r2SCAN+U gives MgMn2WO6 (space group No. 14) a magnetic moment of 0.00 Bohr magnetons per atom.

DFT (r2SCAN) gives Y2BiOsO8 (space group No. 65) a magnetic moment of 0.07 Bohr magnetons per atom.

r2SCAN+U gives U3O8 (space group Cmmm) a magnetic moment of 0.00 Bohr magnetons per atom.

DFT (r2SCAN) gives Tl2CaIrO6 (space group No. 14) a magnetic moment of 0.11 Bohr magnetons per atom.